| Formula | Symmetry | System | Theory | Result |
|---|---|---|---|---|
| YMg<sub>5</sub> | P4/mmm | (101) slab, 6.7 Å thin film | PET-MAD-S 1.6 (machine-learned potential) | surface energy γ 0.90 J m-2 |
| Pb<sub>3</sub>InPd<sub>2</sub> | Fmm2 | - | MACE-MPA-0 (machine-learned potential) | heat of formation -0.25 eV atom⁻¹ |
| Sc<sub>7</sub>YN<sub>8</sub> | P4/mmm | carbon at the nitrogen position (C<sub>N</sub>) (site 3 of 5), 6.25% C-doped | LDA | calculated HOMO-LUMO energy gap ΔE<sub>HL</sub> 0.000 eV |
| Mo<sub>2</sub>V<sub>7</sub> | C2/m | (100) slab, 9.0 Å thin film | AM05 | N(E) within ~0.2 eV of E<sub>F</sub> 1.177 states/eV per atom |
| PtSn<sub>2</sub>Se<sub>6</sub> | R-3 | - | r2SCAN+rVV10 | heat of formation -0.47 eV atom⁻¹ |
| PdRhLa<sub>4</sub> | P4/mcc | - | SevenNet-l3i5 (machine-learned potential) | heat of formation -0.55 eV atom⁻¹ |
| Rb2CdPb | Cmcm | Bi substituting for Pb, 1 in 8 | LDA | calculated HOMO-LUMO energy gap ΔE<sub>HL</sub> 0.000 eV |
| La<sub>6</sub>GeTe<sub>3</sub>S<sub>2</sub> | C2/m | (010) slab, 12.9 Å thin film | r2SCAN | N(E) within ~0.2 eV of E<sub>F</sub> 0.540 states/eV per atom |